{"compound": "β-Si₃N₄(0001) covered with NH₂ (6.0 nm⁻²) and NH (6.0 nm⁻²)", "system": "recoil ejection of NH from the surface, NH recoiling as a unit along the outward normal, bound to the surface by 2 N–Si bonds, its N initially 2.35 Å below the uppermost atom, 1.50 nm² supercell at 0 K", "method": "r2SCAN molecular dynamics", "remark": "not checked against measurements", "estimated outward kinetic energy of the ejected NH after a recoil of 11.26 eV [eV]": 0.14, "estimated outward kinetic energy of the ejected NH after a recoil of 11.93 eV [eV]": 1.70, "estimated outward kinetic energy of the ejected NH after a recoil of 13.34 eV [eV]": 3.85}